| Compound | Space group | System | expt. | Method | Remark | Result |
|---|---|---|---|---|---|---|
| monoclinic ordered As$_{2}$S$_{1.5}$Se$_{1.5}$ | Cm | sheet, number of layers: 2 | - | HSE06@PBE | - | computed minimum direct energy gap 1.399 eV |
| zinc-blende gallium arsenide | F$\bar{4}$3m | (110) facet, 10.2 Å slab | bulk GaAs (zincblende, F-43m): band gap 1.43 eV | HSE06@PBE | - | computed minimum direct energy gap 1.516 eV |
| gallium phosphide | - | (110) film, t ≈ 8 Å, outermost P atoms replaced with Sb | - | HSE06 hybrid DFT | - | ionisation energy 4.42 eV |
| monoclinic Pd$_{3}$PtZr$_{4}$Si$_{4}$ | Pm | point defect $\mathrm{Sc_{Zr}}$ (site 2 of 4), 1/8 substitution | - | r2SCAN meta-GGA | doubtful: it includes the strain energy of another functional's geometry | substitution energy E$_{sub}$ 0.10 eV |
| orthorhombic GaAlInAs$_{3}$ | C222$_{1}$ | - | - | PET-MAD-S 1.6 (machine-learned potential) | - | shear modulus (VRH average) 34.67 GPa; E$_{VRH}$ 87.92 GPa; maximum phonon frequency at Γ (simulation cell) 348.6 cm^-1; mixing enthalpy with respect to I$\bar{4}$m2 InGa$_{2}$As$_{3}$ and I$\bar{4}$m2 InAl$_{2}$As$_{3}$ 1.61 meV per atom |
| KAg2SbS4 | I-42m | - | - | HSE06 hybrid DFT | - | computed occupied-unoccupied gap 1.636 eV |
| hexagonal InTi$_{2}$N | P6$_{3}$/mmc | point defect $\mathrm{Zn_{In}}$, x_Zn = 12.5% | - | DFT-LDA | - | DOS within ~0.4 eV of E$_{F}$ 0.494 states/eV per atom |
| monoclinic ordered K$_{2}$Sn$_{0.75}$Si$_{0.25}$O$_{3}$ | Pm | - | - | DFT (PBEsol) | - | hole conductivity effective mass (directional harmonic mean) 3.260 mₑ |
| BAlAsSb | Pmm2 | neutral As vacancy, 32-atom cell | - | DFT (PBEsol) | - | mean radial displacement of the defect's first coordination shell (positive outward) -0.584 Å; maximum displacement of a host atom from its unrelaxed position 2.212 Å |
| tetragonal Al$_{4}$Sr | I4/mmm | neutral point defect $\mathrm{V_{Sr}}$, 45-atom host supercell, Al-rich regime | - | PET-OMat-S (machine-learned potential) | - | formation enthalpy 1.36 eV |
| gallium nitride | - | (001) film, t ≈ 8 Å, outermost Ga atoms replaced with Al | - | HSE06@PBE | - | ionisation energy 5.70 eV |
| tetragonal AlTa | P4/mmm | (110) facet, 7.9 Å slab | - | SevenNet-l3i5 (machine-learned potential) | - | surface formation energy 2.00 J/m2 |
| trigonal Al$_{2}$NP | P3m1 | (11$\bar{2}$0) facet, 6.9 Å slab | - | DFT (PBEsol) | - | ionisation energy 5.32 eV |
| monoclinic Bi$_{3}$SbS$_{3}$Te$_{3}$ | Cm | (010) facet, 6.3 Å slab | - | DFT (PBEsol) | - | electron affinity χ 4.21 eV |
| rock-salt thorium monosulfide | - | (110) facet, 6.0 Å slab | ThS (Fm-3m): work function 3.4 eV (Richardson value, A = 100 A/cm2K2, thermionic emission) | DFT-LDA | - | WF 3.31 eV |
| ordered GaSe$_{0.5}$S$_{0.5}$ | - | neutral point defect $\mathrm{V_{Se}}$ in a sheet, 48-atom supercell, referenced to the pure elements | - | DFT-LDA | doubtful: it includes the strain energy of another functional's geometry | formation enthalpy 2.35 eV |
| Cu2CdTiS4 | I-42m | - | - | DFT (PBE) | - | m$_{e}$* 0.82 mₑ |
| hexagonal calcium hydride chloride | P6$_{3}$/mmc | (11$\bar{2}$0) facet, 3.8 Å slab | - | HSE06@PBE | - | electron affinity χ 1.78 eV |
| monoclinic ordered Bi$_{2}$S$_{1.5}$Te$_{1.5}$ | Cm | (010) facet, 8.4 Å slab | - | DFT (PBEsol) | - | electron affinity χ 4.01 eV |
| tetragonal Si$_{2}$CO$_{2}$ | I$\bar{4}$m2 | sheet, 1-layer slab | - | HSE06@PBE | - | electron affinity χ 3.98 eV |
| hexagonal niobium disulfide | P6$_{3}$/mmc | sheet, number of layers: 2 | - | DFT (PBEsol) | - | WF 6.16 eV |
| HfRu | - | (110) film, about 11 Å thick, with Be for the outermost Hf | - | DFT (PBEsol) | - | mean nearest-neighbour distance 2.505 Å; thickness d from the bottommost to the topmost atom 8.523 Å; nearest-neighbour separation between a substitutional atom and the host film 2.361 Å |
| rhombohedral ScNaO$_{2}$ | R$\bar{3}$m | point defect $\mathrm{Mg_{Na}}$, +4.5% biaxial strain in the (0001) plane, 1/7 doping | - | DFT-LDA | doubtful: it includes the strain energy of another functional's geometry | substitution energy E$_{sub}$ 1.24 eV |
| Si2N2O | Cmc21 | (110) surface, 14.0 Å film | - | DFT-LDA | - | mean nearest-neighbour distance 1.652 Å; film thickness (nucleus to nucleus) 12.45 Å; smallest interatomic separation 1.600 Å |
| hexagonal tungsten mononitride | P$\bar{6}$m2 | (11$\bar{2}$0) facet, 4.3 Å slab | - | DFT (PBE) | - | surface formation energy 1.89 J/m2 |
| Si2GeSn | P3m1 | (11-20) surface, 4.1 Å film, hydrogen-capped | - | HSEsol | - | ionisation energy 5.92 eV |
| Mg2ZnO3 | Immm | (010) surface, 8.6 Å film | - | PBE+D4 | - | computed minimum direct energy gap 2.376 eV |
| monoclinic Sn$_{2}$MgGeO$_{4}$ | Pm | - | - | r2SCAN+rVV10 | - | hole conductivity effective mass (directional harmonic mean) 0.865 mₑ |
| orthorhombic Mg$_{3}$AsSb | Pmm2 | - | - | DFT (PBE) | - | lattice parameter along the a axis 4.418 Å; b-axis lattice constant 4.642 Å; lattice constant c 6.575 Å |
| rhombohedral NiFeSi$_{4}$ | R$\bar{3}$m | - | - | DFT-LDA | - | V/N 12.4 Å³ per atom |
| WC-type tantalum carbide | P$\bar{6}$m2 | (11$\bar{2}$0) facet, 7.6 Å slab | - | DFT (PBE) | doubtful | DOS within ~0.2 eV of E$_{F}$ 0.365 states/eV per atom |
| rhombohedral InGaAsBi | R3m | (11$\bar{2}$0) facet, 6.6 Å slab | - | DFT (PBEsol) | - | mean nearest-neighbour distance 2.565 Å; film thickness (nucleus to nucleus) 5.031 Å; smallest interatomic separation 2.419 Å |